Task: estimate the r2SCAN on HSE06 geometries result for Al on Zr's site next to Ta on Zr's site in monoclinic ZrO2 (P21/c) (charge -1, spin 1/2, about C1 symmetry, nucleus: Zr with 7 O at 2.06 to 2.34 Å, 3.24 Å from the atom with the most spin) (remark: hardly checked against measurements for such a metal; the isotropic part is numerically unsure by about 3 MHz; the isotropic part lacks core polarization; in a test radical the isotropic part was over 25% off the all-electron value).
Answer: isotropic ⁹¹Zr HFCC 16.8 MHz

Task: estimate the r2SCAN on HSE06 geometries result for C on O's site next to Zr on Si's site in alpha-quartz SiO2 (P3221) (charge +1, spin 1/2, about C1 symmetry, nucleus: Zr with 5 O at 1.89 to 2.58 Å and 1 C at 2.13 Å, part of the defect, 2.13 Å from the atom with the most spin) (remark: a lower, rearranged state exists; the isotropic part is numerically unsure by about 3 MHz; the isotropic part lacks core polarization; in a test radical the isotropic part was over 25% off the all-electron value).
Answer: isotropic ⁹¹Zr HFCC 19.2 MHz

Task: estimate the HSE06 hybrid DFT result for Si on Hf's site next to Si on Hf's site in HfZrO4 (Pc) (polar orthorhombic phase, Hf and Zr in alternate (001) planes, charge -1, spin 1/2, about C1 symmetry, nucleus: Zr with 8 O at 2.15 to 2.62 Å, with the most spin) (remark: hardly checked against measurements for such a metal; this charge is never the stable one; much of the isotropic part may be the PAW potential's error; the isotropic part is numerically unsure by about 3 MHz; the orbital term is left out, and may be large; the isotropic part lacks core polarization).
Answer: isotropic ⁹¹Zr HFCC 119 MHz

Q: What does HSE06 hybrid DFT give for Zr on Al's site next to interstitial H in alpha-Al2O3 (R-3c) (charge -1, spin 1/2, about C1 symmetry, nucleus: Zr with 1 H at 1.77 Å and 6 O at 2.07 to 2.22 Å, part of the defect and with the most spin) (remark: hardly checked against measurements for such a metal; much of the isotropic part may be the PAW potential's error; the isotropic part is numerically unsure by about 3 MHz; the orbital term is left out, and may be large; the isotropic part lacks core polarization)?
A: The isotropic ⁹¹Zr HFCC is 131 MHz.

Task: estimate the PBEsol on HSE06 geometries result for the zirconium-hafnium pair (ZrAl–HfAl) in w-AlN (charge +1, spin 1/2, about C1 symmetry, nucleus: Zr with 4 N at 2.04 to 2.10 Å, part of the defect and with the most spin) (remark: hardly checked against measurements for such a metal; much of the isotropic part may be the PAW potential's error; the isotropic part is numerically unsure by about 3 MHz; the orbital term is left out, and may be large; the isotropic part lacks core polarization).
Answer: isotropic ⁹¹Zr HFCC -12.8 MHz

Task: estimate the r2SCAN on HSE06 geometries result for the hydrogen-vacancy pair (Hᵢ–v_O) in O₄SiZr (I4₁/amd) (charge 0, spin 1/2, about Cs symmetry, nucleus: Zr with 7 O at 2.09 to 2.30 Å and 1 H at 2.36 Å, 3.76 Å from the atom with the most spin) (remark: hardly checked against measurements for such a metal; this charge is never the stable one; much of the isotropic part may be the PAW potential's error; the isotropic part is numerically unsure by about 3 MHz; the orbital term is left out, and may be large; the isotropic part lacks core polarization; in a test radical the isotropic part was over 25% off the all-electron value).
Answer: isotropic ⁹¹Zr HFCC 12.6 MHz

Q: What does DD-PBE0 on HSE06 geometries give for the zirconium-silicon pair (ZrHf–SiHf) in HfO₂ (Pca2₁) (charge +1, spin 1/2, about C1 symmetry, nucleus: Zr with 7 O at 2.00 to 2.71 Å, part of the defect, 2.71 Å from the atom with the most spin) (remark: the isotropic part is numerically unsure by about 3 MHz; the electron may be partly the host's own; the isotropic part lacks core polarization)?
A: The isotropic ⁹¹Zr HFCC is 2.35 MHz.